Task: estimate the r2SCAN result for Mn2VO5 [C2/c].
Answer: highest magnetic moment on any atom 3.95 μB, magnetization 0.00 T and energy of the lowest non-ferromagnetic order relative to the ferromagnetic state -36 meV per magnetic atom

Task: estimate the HSE06 result for MgCdSe2 [P-4m2].
Answer: calculated smallest valence-to-conduction band separation at the same k-point 2.45 eV

Q: What does r2SCAN give for the MgNi4Pt(111) surface [F-43m]?
A: The γ_surf is 1.70 J m-2.

Task: estimate the Boltzmann equation in r²SCAN result for Ce6WO12 [R-3] (temperature: 300) (remark: without scattering by electrons or spins).
Answer: lattice thermal conductivity (κxx + κyy + κzz)/3 at 300 K in r2SCAN 3.75 W/mK, smallest eigenvalue of the κL tensor at 300 K (r2SCAN-BTE) 3.46 W/mK and κph anisotropy ratio (max/min, 300 K, r2SCAN-BTE) 1.25

Task: estimate the r²SCAN+U result for Al2VO5 [Cmcm].
Answer: frequency of the softest optical mode at the Brillouin-zone center 136 cm-1

Experimentally, MoS2 (P63/mmc) has a formation enthalpy of -65.8 kcal/mol (298 K, crystalline, fluorine bomb calorimetry).
Q: What does r²SCAN+rVV10 give for 2H-MoS2 [P63/mmc]?
A: The formation energy from the elements is -0.99 eV/atom.

Q: What does the Boltzmann equation for a metal (r²SCAN, scaled by Ziman's formula, with PBEsol's spin-orbit correction) give for C15 HfNi2 [Fd-3m]?
A: The r2SCAN Ziman electron-phonon resistivity at 77 K, SOC-corrected where applicable is 12.29 μΩ·cm.

Task: estimate the r²SCAN+U result for La2FeCrO6 [P21/c].
Answer: highest magnetic moment on any atom 3.97 μB, magnetization 0.19 T and energy of the lowest non-ferromagnetic order relative to the ferromagnetic state -24 meV per magnetic atom

Task: estimate the r2SCAN result for K3SrNb4O12 [Im-3m].
Answer: RMS Fermi velocity vF,rms 5.31 10⁵ m/s, a-axis plasma frequency 2.94 eV, ωp (E ∥ b) 2.94 eV and unscreened plasma frequency along c 2.94 eV

Task: estimate the r2SCAN result for Lu2Mo2C3 [C2/m].
Answer: volume 14.0 A^3/atom

Q: What does r2SCAN give for Hf3GeC2 [P63/mmc]?
A: The volumetric mass density is 11.87 g/cm3, the energy relative to competing phases is -8 meV per atom, the atomization energy per atom is 7.35 eV/atom and the total density of states (TDOS) at EF is 0.25 per eV per atom.

Q: What does r2SCAN give for DyTl7 [Fm-3m]?
A: The volume is 28.1 A^3/atom.

Q: What does Boltzmann equation in r²SCAN+rVV10, with Be's mass set to 63.5 give for MgBeTe2 [I-42d] (temperature: 300, mass of: Be, mass: 63.5)?
A: The off-diagonal share of the phonon thermal conductivity at 300 K from r2SCAN Boltzmann transport with one atomic species assigned a different mass is 0.99 %, the 4-phonon to total scattering rate ratio τ_4ph⁻¹/τ_tot⁻¹ for heat-carrying modes with one element's mass rescaled (phonon BTE, r2SCAN, 300 K) is 11.0 %, the mean free path Λ50 at which the normalized cumulative κ_lat reaches 0.5 (r²SCAN BTE, one element's mass modified, T = 300 K) is 174.1 nm, the r2SCAN phonon thermal conductivity in the a direction at 300 K from Boltzmann transport theory with one element's mass artificially altered is 13.24 W/mK, the κl,b (300 K, BTE, r2SCAN, mass substitution on one element) is 13.24 W/mK and the r²SCAN Boltzmann transport lattice thermal conductivity κ_lat along c at 300 K with an artificial mass for one element is 13.10 W/mK.

Task: estimate the Meep, on r²SCAN with the gap of HSE06 result for AlGeTe [R-3m].
Answer: efficiency η of a metalens zone (λ = 365 nm) 11.5 %

Task: estimate the r²SCAN with the gap of HSE06, with independent particles result for Lu6Ge4O17 [P2/c].
Answer: thin-film extinction coefficient (k) at λ = 633 nm 0.00 and n_film(633 nm) 1.83

Q: What does r²SCAN+U give for CuAl2O4 [I41/amd]?
A: The modulus of rigidity (G) is 94 GPa and the tensile modulus is 245 GPa.

Q: What does r²SCAN+rVV10 give for La3AlS6 [Cmc21]?
A: The κph,a (300 K, r2SCAN BTE) is 3.33 W/mK, the κ_lat,b (300 K, BTE, r2SCAN) is 2.82 W/mK, the κph ∥ c (300 K, BTE, r2SCAN) is 3.92 W/mK, the mean free path above which phonons carry half of the heat at 300 K (Boltzmann transport, r²SCAN) is 83.0 nm, the κL (avg., isotopically pure, 300 K, r2SCAN-BTE) is 3.37 W/mK and the four-phonon contribution to the total scattering rate of heat-carrying phonons at 300 K (BTE, r2SCAN) is 4.0 %.

Q: What does r2SCAN give for MgIn2O4 [Pnma]?
A: The volumetric mass density is 6.41 g/cm3, the energy relative to competing phases is 172 meV per atom and the atomization energy per atom is 4.54 eV/atom.

Q: What does r2SCAN give for Sr2La2O5 [Cmce] (temperature: 300, carriers: electrons, doping: 19)?
A: The ratio of the maximum n-type power factor along the best axis to the worst-axis power factor at the same carrier concentration (AMSET, 300 K) is 5.0, the peak dimensionless figure of merit for electron carriers at 300 K with an assumed phonon thermal conductivity κph is 0.14, the CBM deformation potential E_def is 1.8 eV, the ε∞ (AMSET input) is 4.2, the static dielectric constant used in AMSET is 30.1 and the effective POP energy is 56 meV.

Task: estimate the r2SCAN result for Hf5O2N5 [C2/m].
Answer: magnetic moment per atom 0.00 μB per atom

Q: What does DFT (r²SCAN) give for TaVO4 [I41md] (start: r²SCAN)?
A: The r2SCAN mean-field band gap underlying one-shot GW is 0.53 eV.

Q: What does phonons alone in r²SCAN, at 300 K give for Ba3Cd5 [P63/mmc]?
A: The r2SCAN electron mean free path at 300 K, including any spin-orbit correction is 2.5 nm and the resistivity due to phonon scattering at 300 K, calculated with the r2SCAN functional and any correction for spin-orbit interaction is 88.17 μΩ·cm.

Task: estimate the r²SCAN+rVV10 result for CaZnSe2 [Pmn21].
Answer: bulk modulus B 48 GPa

Task: estimate the r2SCAN result for Er4GeTe3 [Cmmm].
Answer: formation energy from the elements -1.46 eV/atom